When an O dopant on a N site (next to 2 Al and 2 Ga) in InGaAl2N4 (space group Amm2) (1 out of 32) is calculated with TM (remark: doubtful: it includes the strain energy of another functional's geometry), the energy of substitution is -1.26 eV.
We ran BLYP on the Pt3Ag5(110) surface (space group P4/mmm) (7.9-Å-thick slab) (remark: doubtful: it includes the strain energy of another functional's geometry) and found that its surface energy per unit area is 0.81 J/m^2.